Computed values

- ScSi (scandium monosilicide) (Cmcm), Sc-site vacancy: DFT (r2SCAN) (remark: not checked against measurements) migration volume (along a) 5.8 Å³, Vineyard attempt frequency (along a) 16 THz, magnitude of the saddle's imaginary frequency (along a) 3.9 THz
- AuAl₂ (purple plague) (Fm-3m), Al-site vacancy: DFT (r2SCAN) (remark: not checked against measurements) migration volume 3.7 Å³, Vineyard attempt frequency 31 THz, magnitude of the saddle's imaginary frequency 3.5 THz
- ZrSi₂ (zirconium disilicide) (Cmcm), interstitial Zr: DFT (r2SCAN) (remark: not checked against measurements; a lower path may exist) migration volume (along c) 7.9 Å³, Vineyard attempt frequency (along c) 1.2 THz, magnitude of the saddle's imaginary frequency (along c) 3.6 THz
- rhodium silicide (Rh₂Si) (Pnma), V_Rh–V_Si complex: DFT (r2SCAN) (remark: not checked against measurements; a lower path may exist) migration volume (along c) -0.6 Å³, Vineyard attempt frequency (along c) 85 THz, magnitude of the saddle's imaginary frequency (along c) 3.4 THz